Calculated properties

Calculations on intermetallic Nb<sub>2</sub>MnFe<sub>2</sub>Al (space group Cmcm) with MS1 (remark: doubtful: it includes the strain energy of another functional's geometry) yield an energy of mixing ΔE<sub>mix</sub> (reference states: Nb<sub>2</sub>Mn<sub>3</sub>Al and Nb<sub>2</sub>Fe<sub>3</sub>Al, both in space group P63/mmc) of -29.57 meV atom⁻¹.